First-principles data

Crystal; System; Functional; Remark; Result
wurtzite-type GaN with calcium substituted on 12.5% and tin on 12.5% of the cation sites; zero stress, single Ga36Ca6Sn6N48 SQS, monodomain state; PBEsol; "not checked against measurements; the gap is narrow, which makes responses unsure"; "elastic constant C11 265 GPa; elastic constant C12 116 GPa; elastic constant C13 95 GPa; elastic constant C33 266 GPa; elastic constant C44 70 GPa"
wurtzite AlN with Sc on 16.7% of the cation sites; (0001) film at +2% biaxial strain, one quasi-random Al40Sc8N48 cell, single domain; LDA; not checked against measurements; "elastic constant C11 323 GPa; elastic constant C12 134 GPa; elastic constant C13 128 GPa; elastic constant C33 211 GPa; elastic constant C44 118 GPa"
polar orthorhombic (Pca21) HfO2 with La on 12.5% of the cation sites and compensating vacancies on 3.12% of the O sites; (111) film at 0% biaxial strain, one quasi-random Hf28La4O62 cell, single domain, axis 1 the long one and 3 along the polarization as counted from fluorite; r2SCAN; not checked against measurements; "elastic constant C11 290 GPa; elastic constant C22 360 GPa; elastic constant C33 363 GPa; elastic constant C23 129 GPa; elastic constant C13 113 GPa; elastic constant C12 116 GPa"
wurtzite-type AlN with zinc substituted on 4.17% and vanadium on 2.08% of the cation sites; zero stress, single Al45Zn2VN48 SQS, monodomain state; LDA; not checked against measurements; "elastic constant C11 383 GPa; elastic constant C12 144 GPa; elastic constant C13 115 GPa; elastic constant C33 355 GPa; elastic constant C44 110 GPa"
GaN (wurtzite); biaxially strained (0%) (0001) film, monodomain state; PBEsol; not checked against measurements; "elastic constant C11 344 GPa; elastic constant C12 128 GPa; elastic constant C13 93 GPa; elastic constant C33 382 GPa; elastic constant C44 91 GPa"
gallium-doped ZrO2 in the polar Pca2_1 phase, Ga on 6.25% of cation sites with compensating V_O on 1.56% of O sites; (001) layer strained biaxially by +1%, random alloy modelled by a single Zr30Ga2O63 SQS, no domain walls, long axis as 1 and polarization direction as 3, fluorite taken as the nonpolar reference; r2SCAN; not checked against measurements; "elastic constant C11 257 GPa; elastic constant C22 361 GPa; elastic constant C33 371 GPa; elastic constant C23 122 GPa; elastic constant C13 82 GPa; elastic constant C12 89 GPa"
wurtzite-type GaN with magnesium substituted on 16.7% and germanium on 16.7% of the cation sites; zero stress, single Ga32Mg8Ge8N48 SQS, monodomain state; HSE06; not checked against measurements; "elastic constant C11 333 GPa; elastic constant C12 123 GPa; elastic constant C13 93 GPa; elastic constant C33 349 GPa; elastic constant C44 93 GPa"
wurtzite AlN with Li on 4.17% of the cation sites and P on 4.17% of the cation sites; stress-free, one quasi-random Al44Li2P2N48 cell, single domain; r2SCAN+rVV10; not checked against measurements; "elastic constant C11 387 GPa; elastic constant C12 134 GPa; elastic constant C13 103 GPa; elastic constant C33 363 GPa; elastic constant C44 117 GPa"
wurtzite Al0.67Sc0.33N with Gd on 8.33% of the cation sites; stress-free, one quasi-random Al28Sc16Gd4N48 cell, single domain; HSE06; not checked against measurements; "elastic constant C11 276 GPa; elastic constant C12 144 GPa; elastic constant C13 129 GPa; elastic constant C33 200 GPa; elastic constant C44 95 GPa"
wurtzite-type ZnO with lithium substituted on 8.33% and boron on 8.33% of the cation sites; zero stress, single Zn40Li4B4O48 SQS, monodomain state; LDA; not checked against measurements; "elastic constant C11 177 GPa; elastic constant C12 101 GPa; elastic constant C13 93 GPa; elastic constant C33 204 GPa; elastic constant C44 36 GPa"
cerium-doped Hf0.25Zr0.75O2 in the polar Pca2_1 phase, Ce on 6.25% of cation sites; cell and ions relaxed to zero stress, single Zr23Hf7Ce2O64 SQS cell, single-domain state, 1 along the long axis, 3 along P measured from the fluorite phase; PBEsol; not checked against measurements; "elastic constant C11 359 GPa; elastic constant C22 374 GPa; elastic constant C33 362 GPa; elastic constant C23 129 GPa; elastic constant C13 115 GPa; elastic constant C12 147 GPa"
wurtzite-type Al0.75Sc0.25N with zinc substituted on 8.33% and silicon on 8.33% of the cation sites; zero stress, single Al28Sc12Si4Zn4N48 SQS, monodomain state; r2SCAN+rVV10; not checked against measurements; "elastic constant C11 322 GPa; elastic constant C12 148 GPa; elastic constant C13 127 GPa; elastic constant C33 256 GPa; elastic constant C44 99 GPa"
boron-doped wurtzite AlN (20.8% of cation sites); zero stress, single Al38B10N48 SQS, monodomain state; LDA; not checked against measurements; "elastic constant C11 440 GPa; elastic constant C12 155 GPa; elastic constant C13 126 GPa; elastic constant C33 410 GPa; elastic constant C44 131 GPa"
magnesium-doped ZrO2 in the polar Pca2_1 phase, Mg on 6.25% of cation sites with compensating V_O on 3.12% of O sites; (001) layer strained biaxially by +2%, random alloy modelled by a single Zr30Mg2O62 SQS, no domain walls, long axis as 1 and polarization direction as 3, fluorite taken as the nonpolar reference; r2SCAN; "not checked against measurements; the polar phase is strongly distorted"; "elastic constant C11 188 GPa; elastic constant C22 317 GPa; elastic constant C33 341 GPa; elastic constant C23 100 GPa; elastic constant C13 53 GPa; elastic constant C12 41 GPa"
wurtzite GaN with Zn on 16.7% of the cation sites and Zr on 16.7% of the cation sites; (0001) film at -2% biaxial strain, one quasi-random Ga32Zn8Zr8N48 cell, single domain; r2SCAN; not checked against measurements; "elastic constant C11 309 GPa; elastic constant C12 152 GPa; elastic constant C13 120 GPa; elastic constant C33 309 GPa; elastic constant C44 69 GPa"
La–Y co-doped polar o-phase ZrO2 (Pca2_1) with La on 3.12% and Y on 3.12% of cation sites, compensated by vacancies on 1.56% of O sites; cell and ions relaxed to zero stress, single Zr30LaYO63 SQS cell, single-domain state, 1 along the long axis, 3 along P measured from the fluorite phase; PBEsol; not checked against measurements; "elastic constant C11 346 GPa; elastic constant C22 348 GPa; elastic constant C33 345 GPa; elastic constant C23 116 GPa; elastic constant C13 109 GPa; elastic constant C12 138 GPa"
cerium-doped HfO2 in the polar Pca2_1 phase, Ce on 6.25% of cation sites; (111) layer strained biaxially by -1%, random alloy modelled by a single Hf30Ce2O64 SQS, no domain walls, long axis as 1 and polarization direction as 3, fluorite taken as the nonpolar reference; PBEsol; not checked against measurements; "elastic constant C11 400 GPa; elastic constant C22 399 GPa; elastic constant C33 386 GPa; elastic constant C23 140 GPa; elastic constant C13 131 GPa; elastic constant C12 165 GPa"
cobalt-doped Hf0.5Zr0.5O2 in the polar Pca2_1 phase, Co on 3.12% of cation sites with compensating V_O on 1.56% of O sites; cell and ions relaxed to zero stress, single Zr16Hf15CoO63 SQS cell, single-domain state, 1 along the long axis, 3 along P measured from the fluorite phase; LDA; "not checked against measurements; the gap is narrow, which makes responses unsure"; "elastic constant C11 386 GPa; elastic constant C22 385 GPa; elastic constant C33 381 GPa; elastic constant C23 130 GPa; elastic constant C13 126 GPa; elastic constant C12 156 GPa"
wurtzite-type AlN with calcium substituted on 16.7% and silicon on 16.7% of the cation sites; (0001) thin film under -1% biaxial strain, one quasirandom Al32Ca8Si8N48 supercell, monodomain state; r2SCAN+rVV10; not checked against measurements; "elastic constant C11 327 GPa; elastic constant C12 140 GPa; elastic constant C13 103 GPa; elastic constant C33 312 GPa; elastic constant C44 88 GPa"
neodymium-doped wurtzite AlN (16.7% of cation sites); zero stress, single Al40Nd8N48 SQS, monodomain state; r2SCAN; not checked against measurements; "elastic constant C11 300 GPa; elastic constant C12 131 GPa; elastic constant C13 107 GPa; elastic constant C33 309 GPa; elastic constant C44 86 GPa"
scandium-doped Hf0.5Zr0.5O2 in the polar Pca2_1 phase, Sc on 12.5% of cation sites with compensating V_O on 3.12% of O sites; (001) layer strained biaxially by 0%, random alloy modelled by a single Hf14Zr14Sc4O62 SQS, no domain walls, long axis as 1 and polarization direction as 3, fluorite taken as the nonpolar reference; r2SCAN; not checked against measurements; "elastic constant C11 328 GPa; elastic constant C22 390 GPa; elastic constant C33 402 GPa; elastic constant C23 130 GPa; elastic constant C13 102 GPa; elastic constant C12 132 GPa"
polar orthorhombic (Pca21) ZrO2 with Sb on 6.25% of the cation sites and compensating vacancies on 1.56% of the O sites; stress-free, one quasi-random Zr30Sb2O63 cell, single domain, axis 1 the long one and 3 along the polarization as counted from fluorite; r2SCAN; not checked against measurements; "elastic constant C11 325 GPa; elastic constant C22 348 GPa; elastic constant C33 348 GPa; elastic constant C23 115 GPa; elastic constant C13 97 GPa; elastic constant C12 127 GPa"
tellurium-doped HfO2 in the polar Pca2_1 phase, Te on 12.5% of cation sites; cell and ions relaxed to zero stress, single Hf28Te4O64 SQS cell, single-domain state, 1 along the long axis, 3 along P measured from the fluorite phase; HSE06; not checked against measurements; "elastic constant C11 344 GPa; elastic constant C22 357 GPa; elastic constant C33 367 GPa; elastic constant C23 118 GPa; elastic constant C13 103 GPa; elastic constant C12 143 GPa"
scandium-doped ZrO2 in the polar Pca2_1 phase, Sc on 6.25% of cation sites with compensating V_O on 1.56% of O sites; (111) layer strained biaxially by 0%, random alloy modelled by a single Zr30Sc2O63 SQS, no domain walls, long axis as 1 and polarization direction as 3, fluorite taken as the nonpolar reference; r2SCAN; not checked against measurements; "elastic constant C11 345 GPa; elastic constant C22 378 GPa; elastic constant C33 382 GPa; elastic constant C23 127 GPa; elastic constant C13 103 GPa; elastic constant C12 136 GPa"